First-principles data

1. Fe2NbMg (#225): HISS volume 16.2 Å³ per atom
2. Co4NbTi2Ge4 (#71), +1.5% (010) biaxial strain, out-of-plane dimension fixed: GGA-PBEsol electronic density of states near the Fermi level (within about 0.4 eV) 0.789 states/eV per atom, strain energy 8.043 meV/atom, mean in-plane stress (negative in compression) 6.283 GPa
3. Ga3Li (#221): HSE06 hybrid DFT calculated VBM–CBM gap 0.00 eV
4. Mo4W2Ta3 (#164): MACE-MPA-0 (machine-learned potential) elastic stiffness c44 140.2 GPa, VRH Poisson's ratio 0.343, longitudinal wave velocity of the polycrystalline aggregate 5.697 km/s, shear sound speed (polycrystalline) 2.785 km/s, elastic Debye temperature θ_D 365.8 K
5. La6Co2Pt (P-31m): HSE06 hybrid DFT volume 33.6 Å³ per atom
6. Ru8Mo (#139): GGA-PBEsol electronic density of states near the Fermi level (within about 0.2 eV) 1.069 states/eV per atom
7. Cu4SiGeTe6 (#8), -1.6% isotropic strain within the (100) plane: HSE06 hybrid DFT electronic density of states near the Fermi level (within about 0.4 eV) 0.093 states/eV per atom, strain energy 4.842 meV/atom, mean in-plane stress (negative in compression) -1.851 GPa
8. Sr4Ag3Sn (Pmm2), +1% biaxial strain in the (001) plane: r2SCAN meta-GGA (remark: doubtful) strain energy 0.928 meV/atom
9. MnRb3O4 (#121), same cell size and shape as K3MnO4: GGA-PBEsol net magnetization 0.25 Bohr magnetons per atom
10. C2N4O4S3 (#15): DFT-LDA (remark: doubtful: it includes the strain energy of another functional's geometry) formation energy from the elements -0.21 eV/atom
11. VPbO3 (#11), non-spin-polarized: r2SCAN meta-GGA relative energy vs. FM start 547.4 meV per V atom
12. PtV7 (#139): SOGGA11 electronic density of states near the Fermi level (within about 0.2 eV) 0.758 states/eV per atom